Computed values

According to PBEsol on HSE06 geometries, the O$_{i}$–Cl$_{O}$ center in monoclinic O$_2$Zr in P2$_1$/c, monoclinic (charge -2, spin 1/2, on the O site with 3 Zr at a mean 2.09 Å, about C1 symmetry, nucleus: Zr with 6 O at 2.11 to 2.28 Å and 1 Cl at 2.48 Å, with the most spin) (remark: hardly checked against measurements for such a metal; much of the isotropic part may be the PAW potential's error; the isotropic part is numerically unsure by about 3 MHz; the orbital term is left out, and may be large; the isotropic part lacks core polarization) has an isotropic hyperfine parameter a for zirconium-91 of 41.0 MHz.